Computed values

Al$_{2}$Au$_{2}$La (I4/mmm, tetragonal) by r²SCAN => bulk modulus 102 GPa
Ga$_{4}$AuPd$_{3}$Y$_{2}$ (P$\bar{4}$m2, tetragonal) by r²SCAN => bulk modulus 115 GPa